{"formula": "Ti₂V₂N", "sg": "P4/mmm", "xc": "MS-PBEl", "volume per atom [Å³/atom]": 13.3}
{"formula": "C15 TiCr₂", "case": "antimony incorporated on the titanium sublattice, 12.5% Sb", "xc": "r2SCAN", "N(E) within ~0.4 eV of E_F [states/eV per atom]": 0.601}
{"formula": "PtCu₂Al₂", "sg": "P3m1", "case": "neutral antisite copper on the aluminum sublattice (9-fold site), 30-atom cell", "xc": "PBEsol", "N(E) within ~0.4 eV of E_F [states/eV per atom]": 0.357}
{"formula": "KRbAsOF₅", "sg": "Imm2", "xc": "SevenNet-l3i5 (machine-learned potential)", "incompressibility [GPa]": 15}